Relaxed structures from a DFT study of interstitial Ga near the interface of amorphous SiO2 on amorphous InGaZnO4 (model 2)

They can include metastable forms and reference structures, such as a clean host or a free molecule. Learned potentials proposed many of the starting structures, and made any amorphous part.

A periodic cell (Ga21In20O150Si35Zn20, charge +2, net moment 1 μB), relaxed in r2SCAN:
246
Lattice="11 0 0 0 11 0 0 0 26.7144" pbc="T T T"
In 0.091 9.054 0.03
Ga 5.48 5.597 0.065
In 8.738 6.17 0.094
O 3.495 9.036 0.146
Zn 8.971 1.08 0.171
O 6.974 1.512 0.174
O 6.736 4.106 0.544
Zn 10.628 3.458 0.573
O 6.706 7.001 0.749
O 6.846 9.589 1.006
O 9.778 10.502 0.981
Ga 2.566 10.553 1.11
Zn 2.748 7.534 1.2
O 9.841 7.707 1.234
Zn 6.103 0.405 1.5
O 4.294 6.186 1.516
Zn 2.251 2.608 1.643
O 9.398 2.385 1.685
O 4.252 0.032 1.81
O 1.451 9.189 1.81
O 0.894 4.134 1.991
O 9.018 5.292 1.997
O 1.607 0.888 2.114
Zn 10.91 6.379 2.254
In 8.615 9.23 2.276
Zn 10.533 0.782 2.418
In 7.811 3.476 2.505
O 3.595 3.362 2.72
O 1.726 6.81 2.792
In 5.797 6.899 2.806
O 6.54 1.895 3.17
In 2.943 5.199 3.248
O 7.636 7.688 3.489
Ga 4.537 10.261 3.486
O 8.932 10.859 3.521
O 6.763 5.133 3.619
Ga 1.67 8.576 3.608
O 3.596 8.702 3.635
O 6.357 10.213 3.737
In 0.051 3.661 3.839
Ga 8.589 5.935 3.788
Zn 4.743 2.381 3.914
Zn 1.889 0.843 4.245
O 0.14 1.668 4.19
O 10.272 6.573 4.236
O 9.081 4.042 4.325
O 4.451 6.306 4.372
O 3.837 0.644 4.48
Ga 7.335 0.702 4.453
O 0.951 10.019 4.579
O 1.592 4.646 5.025
Zn 10.069 0.128 5.135
Zn 6.92 8.742 5.165
Ga 5.74 5.138 5.313
O 4.492 3.704 5.392
O 1.799 7.769 5.456
Ga 3.713 7.753 5.47
O 8.629 1.411 5.617
O 5.039 9.048 5.921
Ga 2.768 3.627 6.133
In 0.258 6.348 6.128
O 6.628 6.762 6.073
O 8.38 9.61 6.071
O 6.189 0.992 6.184
O 2.344 1.82 6.241
In 9.041 3.305 6.415
O 6.991 4.225 6.4
Ga 1.089 9.522 6.434
In 4.301 0.117 6.51
O 10.992 0.016 6.883
O 9.5 5.376 6.917
O 3.989 6.675 6.987
O 2.714 9.857 7.211
Zn 7.923 0.421 7.291
Zn 6.218 2.664 7.323
Ga 7.721 5.835 7.282
Ga 0.876 1.533 7.398
O 10.924 3.109 7.386
O 10.893 8.333 7.386
Zn 5.57 7.762 7.482
Ga 9.07 8.86 7.582
O 2.85 4.14 7.877
O 8.085 2.295 8.116
O 1.071 6.088 8.152
O 8.207 7.414 8.309
Ga 2.987 5.997 8.355
O 4.425 0.645 8.56
Zn 0.187 4.442 8.816
O 8.389 10.147 8.763
Zn 3.362 2.519 8.853
O 1.68 1.461 9.047
O 5.418 3.072 9.007
O 7.215 5.25 9.02
O 5.425 8.779 9.015
Ga 0.673 7.842 9.207
In 3.535 9.736 9.159
O 2.581 7.748 9.493
Ga 8.621 2.707 9.822
O 4.209 5.794 9.773
Ga 8.725 6.183 9.79
Ga 5.683 4.669 9.901
O 0.521 9.605 9.989
Zn 9.823 10.579 10.042
O 9.993 1.516 10.113
O 9.508 4.397 10.13
O 10.324 7.104 10.185
In 7.004 8.945 10.327
In 5.27 1.357 10.447
Ga 0.721 1.978 10.508
O 1.046 3.834 10.747
O 3.668 2.644 10.824
O 3.493 10.613 11.038
O 7.369 2.154 11.089
Ga 3.732 7.091 11.12
O 7.887 7.119 11.155
O 6.088 10.64 11.301
O 8.718 9.745 11.513
Ga 2.739 3.936 11.636
O 5.934 4.754 11.722
In 1.57 10.12 11.726
O 5.332 7.897 11.838
Zn 10.561 4.662 11.92
O 0.924 1.115 12.09
O 3.013 5.694 12.207
In 9.662 7.955 12.238
O 2.723 8.275 12.234
In 7.607 0.392 12.473
Zn 6.952 3.404 12.658
O 10.803 6.314 12.793
In 6.706 6.419 12.771
In 4.393 9.662 12.762
Zn 1.485 7.052 13.148
O 0.312 9.075 13.268
O 2.562 3.439 13.396
O 6.18 1.87 13.469
O 8.101 4.755 13.509
O 10.348 3.481 13.598
O 9.005 0.758 13.833
O 8.18 7.597 13.813
O 2.452 10.486 13.779
In 0.947 2.107 13.897
O 5.649 10.507 14.156
In 3.469 5.071 14.259
O 5.277 6.228 14.382
Si 1.139 9.861 14.467
Si 9.184 4.122 14.573
Si 5.626 1.02 14.75
O 0.177 0.085 14.979
O 2.172 6.509 15.042
Si 9.53 0.014 15.138
O 4.158 1.538 15.211
Si 8.171 8.132 15.344
O 8.963 9.527 15.313
O 8.307 3.061 15.432
O 4.023 8.244 15.584
O 1.657 2.498 15.727
O 9.861 5.052 15.736
Si 5.3 7.247 15.684
O 1.428 8.913 15.733
O 6.599 8.164 15.764
O 6.607 1.189 16.042
Si 2.519 7.768 16.028
Si 3.181 2.418 16.134
O 3.905 3.986 16.149
O 9.198 0.822 16.489
Si 7.993 1.896 16.504
O 8.867 7.266 16.496
O 5.099 6.234 16.932
Si 9.402 5.864 17.069
Si 4.663 4.761 17.425
O 2.544 7.499 17.605
O 3.187 1.944 17.664
O 5.927 3.92 17.893
O 8.245 5.099 17.902
O 7.982 2.459 18.019
O 10.563 6.192 18.147
O 0.751 0.785 18.383
Si 7.414 3.874 18.538
O 3.64 4.85 18.645
Si 2.022 1.774 18.767
O 1.402 3.195 19.226
Si 2.568 7.922 19.168
O 9.858 9.771 19.236
O 2.966 9.467 19.403
Si 10.846 0.055 19.529
Si 10.855 6.554 19.705
O 1.128 7.538 19.769
O 2.879 1.088 19.965
O 3.642 7.063 19.999
Si 3.79 5.471 20.143
O 7.39 3.95 20.158
O 9.899 1.139 20.304
O 9.69 7.426 20.447
O 0.118 5.148 20.494
Si 2.54 10.601 20.488
Si 1.258 3.995 20.624
Si 9.286 8.99 20.582
O 0.942 10.517 20.611
O 5.244 5.273 20.757
O 2.647 4.745 21.018
O 7.694 9.027 20.966
Si 6.458 4.45 21.39
Si 9.352 0.606 21.74
O 0.977 2.858 21.748
O 7.728 0.537 21.85
O 9.796 9.998 21.817
O 3.189 10.436 21.934
O 5.811 3.194 22.185
Si 7.234 10.007 22.202
O 5.651 9.818 22.345
O 7.218 5.408 22.438
O 9.972 1.556 22.891
Si 4.379 10.564 22.983
Si 0.418 2.253 23.121
O 4.851 1.055 23.371
O 8.731 7.396 23.442
Si 5.234 2.596 23.543
O 9.557 4.99 23.468
Si 8.198 5.87 23.624
O 7.86 9.776 23.707
O 1.292 1.16 23.975
O 3.842 3.307 24.078
O 0.465 3.468 24.187
O 0.951 6.009 24.235
O 3.835 9.886 24.344
Si 8.874 8.71 24.372
Si 10.793 4.887 24.47
O 6.357 2.846 24.718
O 3.283 7.302 24.834
O 10.341 9.126 24.825
O 7.595 5.7 25.12
Si 2.064 6.353 25.354
Si 3.989 8.676 25.369
O 5.59 8.391 25.506
Si 1.099 1.206 25.593
Si 3.318 3.425 25.594
O 8.173 8.311 25.845
O 2.735 4.915 25.876
O 10.313 4.929 26.044
O 10.675 1.764 26.125
O 2.202 2.355 26.181
Si 6.206 2.841 26.33
O 1.512 10.784 26.253
O 4.573 2.983 26.57
O 1.345 7.119 26.584
Si 6.749 8.439 26.594

A periodic cell (Ga21In20O150Si35Zn20, charge +3), relaxed in r2SCAN:
246
Lattice="11 0 0 0 11 0 0 0 26.7144" pbc="T T T"
In 0.014 9.07 0.042
Zn 9.072 1.204 0.162
In 8.611 6.126 0.181
O 3.529 8.971 0.154
Zn 10.775 3.551 0.631
Zn 5.927 0.287 0.737
O 6.706 4.038 0.73
O 6.767 9.581 0.837
O 6.633 7.006 0.895
O 9.732 10.575 0.957
Ga 2.578 10.502 1.06
Zn 2.655 7.486 1.167
Ga 4.952 4.513 1.265
O 9.734 7.807 1.287
O 4.279 0.204 1.603
Zn 2.392 2.53 1.651
O 9.501 2.474 1.725
O 4.117 6.072 1.655
O 1.439 9.189 1.789
O 1.687 0.86 2.119
O 1.131 4.015 2.093
O 9.072 5.344 2.089
In 8.47 9.338 2.246
Zn 10.581 0.756 2.414
O 3.929 3.484 2.434
Zn 10.776 6.692 2.459
In 7.907 3.503 2.624
O 1.668 6.829 2.831
In 5.605 7.17 2.788
O 3.829 8.742 3.242
O 6.614 2.046 3.317
Ga 4.664 10.392 3.274
In 2.856 5.188 3.407
O 6.657 5.203 3.537
O 7.547 7.772 3.482
O 8.986 10.894 3.521
Ga 1.866 8.6 3.575
O 6.434 10.255 3.699
In 10.983 3.625 3.794
Ga 8.453 6.055 3.809
Zn 4.832 2.398 3.962
O 0.164 1.645 4.179
Zn 1.925 0.837 4.26
O 3.904 0.665 4.377
Ga 7.375 0.745 4.441
O 9.071 4.112 4.396
O 4.393 6.407 4.408
O 10.122 6.707 4.363
O 1.132 10.008 4.559
O 1.496 4.627 5.037
Zn 10.074 0.128 5.147
O 4.269 3.856 5.138
Zn 6.93 8.784 5.155
Ga 5.697 5.188 5.254
O 1.895 7.753 5.435
O 8.654 1.416 5.644
Ga 3.745 7.71 5.665
O 5.044 9.035 5.892
O 6.678 6.759 6.011
Ga 2.688 3.608 6.15
O 8.383 9.638 6.078
O 6.186 1.012 6.174
O 2.372 1.779 6.209
In 0.199 6.36 6.163
O 6.877 4.207 6.364
Ga 1.136 9.497 6.407
In 4.322 0.093 6.472
In 9.056 3.295 6.451
O 0.038 10.985 6.839
O 9.478 5.329 7.012
O 4.119 6.616 7.094
O 2.763 9.802 7.192
Zn 7.933 0.411 7.303
Ga 7.682 5.787 7.265
O 10.907 8.314 7.344
Ga 0.894 1.502 7.397
Zn 6.241 2.637 7.377
O 10.981 3.099 7.354
Zn 5.723 7.757 7.51
Ga 9.073 8.848 7.577
O 2.904 4.114 7.866
O 8.098 2.303 8.128
O 1.094 6.061 8.126
O 8.156 7.411 8.262
Ga 3.006 5.967 8.397
O 4.439 0.63 8.536
Zn 0.162 4.436 8.823
O 8.419 10.139 8.762
Zn 3.385 2.488 8.856
O 1.7 1.433 9.034
O 5.432 3.041 9.046
O 7.183 5.249 9.008
O 5.463 8.795 9.009
Ga 0.692 7.838 9.206
In 3.566 9.72 9.157
O 2.594 7.727 9.48
O 4.18 5.736 9.836
Ga 8.709 6.175 9.764
Ga 8.628 2.688 9.853
Ga 5.682 4.644 9.93
O 0.538 9.596 9.976
O 10.024 1.511 10.07
O 9.498 4.391 10.125
O 10.302 7.109 10.12
Zn 9.834 10.573 10.06
In 7.005 8.938 10.366
In 5.248 1.329 10.483
Ga 0.747 1.972 10.499
O 1.052 3.831 10.729
O 3.647 2.626 10.827
O 3.514 10.606 11.031
O 7.382 2.132 11.109
O 7.893 7.104 11.145
Ga 3.742 7.07 11.158
O 6.091 10.627 11.327
O 8.724 9.74 11.52
Ga 2.743 3.938 11.642
O 5.951 4.736 11.739
In 1.585 10.116 11.719
O 5.345 7.887 11.844
Zn 10.562 4.647 11.92
O 0.928 1.105 12.079
O 3.006 5.689 12.242
In 9.669 7.95 12.229
O 2.733 8.273 12.232
In 7.597 0.378 12.512
Zn 6.971 3.389 12.682
O 10.825 6.319 12.741
In 6.723 6.402 12.782
In 4.396 9.651 12.788
Zn 1.495 7.05 13.174
O 0.329 9.066 13.26
O 2.574 3.42 13.395
O 6.162 1.869 13.478
O 8.13 4.754 13.494
O 10.373 3.486 13.594
O 9.03 0.782 13.821
O 8.194 7.594 13.802
O 2.464 10.485 13.768
In 0.96 2.095 13.896
O 5.668 10.505 14.164
In 3.466 5.049 14.286
O 5.284 6.207 14.381
Si 1.151 9.858 14.46
Si 9.207 4.125 14.57
Si 5.629 1.018 14.769
O 0.189 0.082 14.966
Si 9.541 0.027 15.127
O 2.178 6.507 15.058
O 4.161 1.516 15.248
Si 8.185 8.138 15.332
O 8.945 9.55 15.278
O 8.32 3.064 15.416
O 4.039 8.239 15.565
O 1.659 2.482 15.73
O 9.879 5.06 15.728
Si 5.31 7.231 15.679
O 1.444 8.916 15.725
O 6.616 8.137 15.76
O 6.627 1.194 16.045
Si 2.537 7.775 16.033
Si 3.176 2.4 16.161
O 3.895 3.972 16.168
O 9.219 0.832 16.481
Si 8.014 1.905 16.498
O 8.922 7.296 16.476
O 5.092 6.226 16.929
Si 9.413 5.881 17.056
Si 4.658 4.758 17.436
O 2.57 7.539 17.613
O 3.17 1.939 17.694
O 8.217 5.131 17.849
O 5.92 3.911 17.898
O 8.009 2.485 18.006
O 10.553 6.182 18.162
O 0.728 0.816 18.439
Si 7.421 3.897 18.509
O 3.639 4.868 18.657
Si 2.013 1.791 18.808
Si 2.562 7.954 19.179
O 1.407 3.222 19.254
O 9.848 9.799 19.273
O 2.959 9.496 19.443
Si 10.83 0.08 19.583
Si 10.851 6.575 19.711
O 1.11 7.577 19.752
O 2.864 1.11 20.015
O 3.623 7.086 20.018
O 7.417 3.991 20.129
Si 3.795 5.499 20.149
O 9.88 1.142 20.388
O 0.137 5.186 20.52
O 9.681 7.437 20.457
Si 2.526 10.62 20.533
Si 1.269 4.029 20.646
Si 9.28 9 20.606
O 5.265 5.324 20.74
O 0.928 10.536 20.661
O 2.67 4.759 21.042
O 7.685 9.041 20.975
Si 6.447 4.436 21.344
Si 9.368 0.589 21.828
O 0.969 2.898 21.776
O 9.791 9.975 21.87
O 7.748 0.52 21.993
O 5.739 3.134 22.024
O 3.16 10.453 21.992
Si 7.225 9.978 22.238
O 5.632 9.852 22.342
O 7.169 5.279 22.507
O 10.014 1.543 22.971
Si 4.373 10.583 23.01
Si 0.449 2.278 23.15
O 4.833 1.079 23.42
Si 5.201 2.627 23.425
O 9.514 4.798 23.506
O 8.718 7.214 23.518
Si 8.164 5.691 23.697
O 7.798 9.614 23.732
O 1.357 1.19 23.982
O 3.821 3.37 23.958
O 0.552 3.487 24.24
O 0.816 6.056 24.202
Si 8.818 8.561 24.4
O 3.893 9.933 24.413
Si 10.754 4.856 24.506
O 6.349 2.97 24.566
O 3.149 7.377 24.727
O 10.26 9.057 24.854
O 7.595 5.454 25.197
Si 1.951 6.436 25.277
Si 3.974 8.637 25.342
Si 3.266 3.551 25.441
O 5.543 8.231 25.446
Si 1.194 1.235 25.596
O 2.655 4.995 25.784
O 8.108 8.121 25.858
O 10.3 4.939 26.091
O 10.819 1.845 26.199
O 2.381 2.348 26.151
Si 6.332 3.02 26.164
O 1.534 10.786 26.233
O 4.655 3.39 26.418
O 1.272 7.168 26.546
Si 6.66 8.266 26.58
O 7.024 1.614 26.656

A periodic cell (Ga21In20O150Si35Zn20, charge +1), relaxed in r2SCAN:
246
Lattice="11 0 0 0 11 0 0 0 26.7144" pbc="T T T"
In 0.031 9.052 0.06
Zn 9.031 1.13 0.233
O 7.017 1.493 0.203
In 8.543 5.959 0.179
O 3.513 9.07 0.158
O 7.22 4.054 0.482
Zn 10.71 3.502 0.61
O 6.71 6.971 0.661
O 6.809 9.591 0.935
O 9.76 10.514 1.009
Ga 2.563 10.54 1.131
O 9.704 7.732 1.206
Zn 2.663 7.572 1.253
Zn 6.065 0.389 1.447
O 3.975 6.237 1.639
Zn 2.34 2.543 1.729
O 4.241 0.035 1.838
O 9.516 2.399 1.776
O 1.433 9.179 1.813
O 1.002 4.064 2.006
O 9.098 5.306 2.119
O 1.617 0.848 2.169
In 8.504 9.21 2.269
Zn 10.707 6.555 2.388
Zn 10.559 0.724 2.46
In 7.866 3.431 2.54
In 5.728 6.642 2.562
O 3.576 3.337 2.891
O 1.498 6.83 2.914
O 6.56 1.88 3.198
In 2.844 5.232 3.164
O 7.475 7.614 3.416
Ga 4.522 10.222 3.497
O 8.917 10.805 3.535
O 6.738 5.036 3.607
Ga 1.608 8.58 3.648
O 3.509 8.714 3.691
O 6.345 10.183 3.716
In 0.041 3.61 3.794
Ga 8.486 5.942 3.865
Zn 4.787 2.361 3.995
O 0.133 1.636 4.235
Zn 1.894 0.832 4.297
Ga 7.336 0.651 4.446
O 9.113 4.055 4.391
O 4.435 6.246 4.38
O 10.066 6.734 4.404
O 3.842 0.611 4.506
O 0.897 10.009 4.615
O 1.537 4.638 5.042
Zn 6.885 8.66 5.095
Zn 10.061 0.091 5.153
Ga 5.706 5.128 5.312
Ga 3.705 7.695 5.439
O 4.544 3.625 5.545
O 1.778 7.766 5.532
O 8.617 1.367 5.622
O 5.022 9.007 5.919
Ga 2.747 3.615 6.114
In 0.229 6.333 6.131
O 6.648 6.73 6.072
O 8.3 9.574 6.07
O 6.174 0.965 6.182
O 2.321 1.804 6.248
In 9.031 3.26 6.423
O 7.014 4.221 6.385
In 4.306 0.061 6.514
Ga 1.073 9.483 6.464
O 10.967 10.977 6.923
O 3.989 6.652 7
O 9.526 5.32 7.073
O 2.685 9.874 7.245
Zn 7.866 0.4 7.284
Zn 6.148 2.682 7.261
Ga 7.717 5.799 7.297
Ga 0.869 1.492 7.41
O 10.884 3.04 7.422
O 10.852 8.317 7.422
Zn 5.568 7.749 7.464
Ga 9.03 8.84 7.561
O 2.802 4.118 7.87
O 8.033 2.273 8.116
O 1.062 6.091 8.169
Ga 2.97 5.96 8.344
O 8.175 7.403 8.326
O 4.42 0.624 8.562
Zn 0.063 4.479 8.732
Zn 3.335 2.51 8.846
O 8.361 10.13 8.761
O 5.392 3.064 8.985
O 7.182 5.238 9.038
O 5.41 8.755 9.014
O 1.666 1.433 9.069
Ga 0.652 7.819 9.212
In 3.527 9.719 9.163
O 2.567 7.746 9.518
Ga 8.593 2.698 9.802
O 4.163 5.76 9.788
Ga 8.7 6.172 9.791
Ga 5.647 4.648 9.901
O 0.494 9.577 10.012
Zn 9.818 10.572 10.007
O 9.96 1.507 10.136
O 9.479 4.384 10.138
O 10.311 7.07 10.205
In 7.009 8.946 10.292
In 5.262 1.348 10.42
Ga 0.69 1.989 10.502
O 3.671 2.646 10.824
O 1.03 3.825 10.778
O 3.483 10.607 11.04
O 7.345 2.154 11.083
Ga 3.696 7.088 11.11
O 7.871 7.122 11.156
O 6.083 10.63 11.295
O 8.716 9.741 11.503
Ga 2.727 3.927 11.632
O 5.906 4.746 11.729
In 1.558 10.123 11.721
O 5.302 7.878 11.835
Zn 10.562 4.673 11.903
O 0.907 1.113 12.086
O 2.98 5.694 12.212
In 9.653 7.951 12.225
O 2.704 8.276 12.251
In 7.62 0.398 12.433
Zn 6.93 3.398 12.653
In 4.39 9.656 12.744
O 10.78 6.308 12.82
In 6.687 6.419 12.755
Zn 1.464 7.055 13.15
O 0.3 9.073 13.277
O 2.581 3.43 13.402
O 6.186 1.849 13.468
O 8.084 4.746 13.512
O 10.342 3.474 13.594
O 8.984 0.744 13.835
O 8.166 7.591 13.811
O 2.441 10.498 13.778
In 0.952 2.108 13.884
In 3.465 5.085 14.241
O 5.617 10.487 14.168
O 5.278 6.23 14.388
Si 1.134 9.864 14.463
Si 9.177 4.113 14.562
Si 5.621 1.003 14.741
O 0.17 0.084 14.98
Si 9.525 0.003 15.131
O 2.171 6.513 15.057
O 4.162 1.544 15.212
Si 8.17 8.123 15.339
O 8.968 9.513 15.319
O 8.302 3.053 15.429
O 4.027 8.251 15.585
O 1.653 2.489 15.725
O 9.861 5.036 15.732
Si 5.3 7.251 15.683
O 1.431 8.924 15.736
O 6.603 8.162 15.778
O 6.603 1.168 16.037
Si 2.522 7.779 16.028
Si 3.18 2.427 16.122
O 3.898 3.999 16.137
O 9.195 0.809 16.485
Si 7.989 1.878 16.488
O 8.869 7.253 16.491
O 5.097 6.242 16.937
Si 9.41 5.854 17.06
Si 4.662 4.764 17.411
O 2.558 7.529 17.611
O 3.199 1.977 17.661
O 5.929 3.922 17.868
O 8.258 5.086 17.902
O 7.975 2.441 18.005
O 10.574 6.187 18.139
O 0.782 0.795 18.382
Si 7.415 3.859 18.513
O 3.646 4.849 18.641
Si 2.046 1.79 18.77
Si 2.585 7.937 19.175
O 9.895 9.789 19.229
O 1.412 3.197 19.253
O 3.002 9.473 19.44
Si 10.881 0.071 19.532
Si 10.87 6.561 19.693
O 1.14 7.549 19.765
O 2.915 1.101 19.958
O 3.656 7.064 19.997
O 7.386 3.914 20.134
Si 3.8 5.473 20.134
O 9.945 1.159 20.312
O 9.7 7.438 20.423
O 0.135 5.162 20.494
Si 2.574 10.624 20.507
Si 1.27 4.005 20.648
Si 9.31 9.007 20.569
O 0.975 10.534 20.616
O 5.258 5.271 20.741
O 7.714 9.062 20.928
O 2.664 4.757 21.024
Si 6.499 4.482 21.362
Si 9.398 0.617 21.746
O 7.771 0.568 21.824
O 0.999 2.888 21.79
O 9.825 10.005 21.806
O 3.209 10.501 21.963
Si 7.251 10.043 22.165
O 5.892 3.3 22.279
O 7.328 5.534 22.27
O 5.664 9.853 22.289
O 10.032 1.536 22.912
Si 4.427 10.611 22.989
Si 0.46 2.268 23.17
O 4.955 1.091 23.346
O 8.875 7.489 23.343
O 9.636 5.021 23.387
Si 8.34 5.972 23.441
Si 5.321 2.623 23.613
O 7.856 9.798 23.665
O 1.369 1.216 24.027
O 3.93 3.291 24.181
O 0.452 3.48 24.231
O 0.94 6.022 24.28
Si 8.896 8.768 24.359
O 3.903 9.941 24.358
Si 10.788 4.903 24.499
O 6.466 2.86 24.763
O 3.206 7.385 24.816
O 10.333 9.24 24.839
O 7.63 5.794 24.901
Ga 5.65 5.812 25.051
Si 2.052 6.383 25.399
Si 3.972 8.715 25.383
O 5.57 8.328 25.46
Si 1.199 1.26 25.655
Si 3.453 3.501 25.716
O 8.143 8.306 25.755
O 2.736 4.948 25.89
O 10.212 4.922 26.037
O 10.775 1.821 26.194
O 2.361 2.361 26.257
O 1.545 10.809 26.274
Si 6.379 2.92 26.395
O 1.302 7.155 26.6
Si 6.75 8.4 26.566
O 4.757 3.161 26.669

A periodic cell (Ga21In20O150Si35Zn20, charge +1), relaxed in r2SCAN:
246
Lattice="11 0 0 0 11 0 0 0 26.7144" pbc="T T T"
In 8.403 5.828 0.126
In 10.995 9.034 0.075
Zn 9.03 1.157 0.244
O 6.994 1.466 0.167
O 3.51 9.056 0.161
O 7.252 3.981 0.534
Zn 10.706 3.527 0.626
O 6.689 6.944 0.734
O 6.788 9.528 0.908
O 9.744 10.534 0.989
Zn 5.943 0.255 1.148
Ga 2.533 10.533 1.131
Zn 2.648 7.562 1.266
O 9.705 7.778 1.258
O 3.949 6.239 1.684
O 4.218 0.041 1.819
O 9.524 2.405 1.784
Zn 2.333 2.552 1.752
O 1.425 9.177 1.816
O 1.002 4.072 2.02
O 9.071 5.322 2.107
O 1.605 0.853 2.164
In 8.48 9.22 2.268
Zn 10.682 6.562 2.379
Zn 10.547 0.726 2.465
In 7.881 3.431 2.592
In 5.709 6.654 2.596
O 3.551 3.339 2.936
O 1.473 6.834 2.932
In 2.831 5.244 3.197
O 6.576 1.958 3.303
O 7.462 7.633 3.45
Ga 4.539 10.246 3.489
O 8.924 10.812 3.533
O 6.737 5.057 3.64
Ga 1.607 8.585 3.653
O 3.511 8.74 3.704
O 6.35 10.184 3.741
In 0.049 3.613 3.811
Ga 8.475 5.972 3.855
Zn 4.8 2.386 4.015
Zn 1.897 0.832 4.297
O 0.14 1.638 4.25
Ga 7.338 0.662 4.434
O 9.125 4.065 4.404
O 4.427 6.255 4.413
O 10.055 6.734 4.425
O 3.842 0.623 4.5
O 0.897 10.013 4.622
O 1.536 4.641 5.07
Zn 6.877 8.675 5.114
Zn 10.062 0.085 5.158
Ga 5.712 5.137 5.334
Ga 3.703 7.71 5.458
O 1.776 7.774 5.542
O 8.614 1.35 5.637
O 4.549 3.637 5.581
O 5.019 9.012 5.95
Ga 2.752 3.614 6.134
In 0.23 6.337 6.131
O 6.642 6.729 6.114
O 8.303 9.571 6.092
O 6.166 0.963 6.215
O 2.336 1.798 6.272
In 9.021 3.246 6.419
O 7.023 4.22 6.407
In 4.294 0.072 6.517
Ga 1.073 9.481 6.47
O 10.966 10.97 6.935
O 3.972 6.666 7.025
O 9.536 5.308 7.114
Zn 7.852 0.387 7.287
Zn 6.141 2.68 7.268
Ga 7.72 5.791 7.323
O 2.681 9.877 7.257
Ga 0.872 1.484 7.417
O 10.877 3.023 7.414
O 10.855 8.314 7.44
Zn 5.56 7.747 7.485
Ga 9.034 8.835 7.576
O 2.798 4.109 7.893
O 8.034 2.264 8.128
O 1.058 6.091 8.179
Ga 2.964 5.949 8.36
O 8.188 7.399 8.354
O 4.413 0.616 8.58
Zn 10.998 4.499 8.677
O 8.361 10.124 8.781
Zn 3.33 2.499 8.864
O 5.394 3.057 9.001
O 5.409 8.738 9.047
O 1.657 1.429 9.085
O 7.182 5.236 9.067
Ga 0.653 7.809 9.224
In 3.527 9.71 9.169
O 2.566 7.739 9.54
Ga 8.594 2.695 9.808
O 4.158 5.747 9.807
Ga 8.704 6.168 9.812
Ga 5.644 4.639 9.918
O 0.497 9.566 10.031
Zn 9.83 10.567 10.008
O 9.486 4.379 10.145
O 9.952 1.5 10.169
O 10.322 7.058 10.234
In 7.028 8.945 10.292
In 5.269 1.334 10.422
Ga 0.685 1.985 10.519
O 3.68 2.629 10.843
O 1.036 3.805 10.832
O 7.347 2.154 11.097
Ga 3.694 7.08 11.12
O 3.489 10.591 11.053
O 7.877 7.121 11.177
O 6.096 10.621 11.313
O 8.733 9.736 11.518
Ga 2.736 3.907 11.653
In 1.566 10.108 11.738
O 5.897 4.737 11.753
Zn 10.578 4.676 11.904
O 5.3 7.86 11.859
O 0.908 1.094 12.1
O 2.973 5.682 12.227
In 9.658 7.944 12.24
O 2.707 8.263 12.272
In 7.65 0.402 12.425
Zn 6.921 3.386 12.668
In 4.407 9.648 12.744
In 6.687 6.413 12.765
O 10.772 6.297 12.854
Zn 1.46 7.046 13.155
O 0.308 9.054 13.307
O 2.607 3.41 13.43
O 6.205 1.824 13.488
O 8.076 4.734 13.537
O 10.345 3.465 13.608
O 8.163 7.58 13.831
O 2.452 10.482 13.799
O 8.992 0.732 13.856
In 0.956 2.102 13.884
In 3.473 5.085 14.239
O 5.614 10.459 14.196
O 5.283 6.224 14.415
Si 1.147 9.849 14.485
Si 9.181 4.1 14.572
Si 5.633 0.976 14.754
O 0.181 0.067 15.001
O 2.178 6.499 15.08
Si 9.539 10.985 15.144
O 4.176 1.523 15.229
O 8.976 9.499 15.34
O 8.312 3.04 15.45
Si 8.173 8.113 15.355
O 4.033 8.237 15.64
O 1.651 2.463 15.734
O 9.867 5.022 15.748
Si 5.309 7.241 15.709
O 6.611 8.15 15.814
O 1.443 8.915 15.768
O 6.614 1.145 16.054
Si 3.181 2.406 16.118
O 3.901 3.98 16.138
Si 2.525 7.76 16.05
O 9.21 0.788 16.502
Si 8.002 1.854 16.493
O 8.874 7.244 16.511
O 5.111 6.223 16.964
Si 9.416 5.844 17.068
Si 4.678 4.735 17.396
O 2.55 7.488 17.64
O 3.192 1.959 17.665
O 5.941 3.889 17.861
O 8.264 5.074 17.917
O 7.993 2.416 18.015
O 10.572 6.181 18.16
O 0.766 0.766 18.387
Si 7.427 3.834 18.5
O 3.668 4.803 18.64
Si 2.03 1.767 18.76
O 1.396 3.176 19.246
Si 2.577 7.903 19.194
O 9.857 9.777 19.257
Si 10.866 0.047 19.54
O 3.016 9.43 19.472
Si 10.856 6.541 19.716
O 1.147 7.509 19.809
O 2.893 1.075 19.955
O 3.664 7.022 20.027
O 7.371 3.895 20.123
Si 3.785 5.413 20.123
O 9.954 1.148 20.331
O 9.689 7.429 20.444
O 0.117 5.135 20.506
Si 2.563 10.601 20.51
Si 1.244 3.97 20.646
Si 9.29 8.993 20.604
O 0.966 10.486 20.611
O 5.241 5.266 20.798
O 2.649 4.721 21.017
O 7.688 9.047 20.998
Si 6.506 4.42 21.37
Si 9.412 0.62 21.77
O 0.994 2.851 21.781
O 9.807 9.999 21.828
O 7.779 0.584 21.852
O 3.226 10.474 21.954
Si 7.279 10.074 22.232
O 5.893 3.23 22.253
O 7.285 5.514 22.274
O 5.672 9.881 22.342
Ga 5.312 7.294 22.443
O 10.037 1.533 22.934
Si 4.396 10.64 23.031
Si 0.465 2.272 23.188
O 8.72 7.458 23.345
O 4.897 1.116 23.389
O 9.621 5.046 23.39
Si 8.259 5.908 23.543
Si 5.329 2.645 23.639
O 7.865 9.81 23.722
O 1.386 1.23 24.033
O 3.975 3.388 24.183
O 0.454 3.503 24.212
O 0.949 6.021 24.275
Si 8.862 8.702 24.394
O 3.873 9.913 24.357
Si 10.776 4.92 24.503
O 6.488 2.839 24.757
O 3.231 7.365 24.784
O 10.324 9.137 24.829
O 7.544 5.669 24.934
Si 2.062 6.389 25.394
O 5.574 8.352 25.434
Si 3.984 8.685 25.4
Si 1.214 1.281 25.668
Si 3.475 3.537 25.724
O 8.135 8.231 25.784
O 2.772 4.98 25.899
O 10.217 4.93 26.041
O 10.791 1.849 26.192
O 2.389 2.381 26.243
O 1.548 10.821 26.266
Si 6.389 2.925 26.387
O 1.316 7.173 26.585
Si 6.721 8.301 26.561
O 4.778 3.193 26.661
